First-principles data

1. AgBiBrCs₂I₅ (#107): r²SCAN me* 0.23 m_0
2. HfTe₆VZr (#146): PBEsol+DMFT calculated band-gap energy 0.00 eV
3. SiY₃(010) (#62), 9.0 Å thick layer: PBEsol DOS within ~0.2 eV of EF 1.226 states/eV per atom
4. ordered Sn₀.₂₅Ge₀.₇₅Se₀.₇₅Te₀.₂₅(010) (#8), 4.1 Å thick layer: PBEsol electron affinity χ 3.95 eV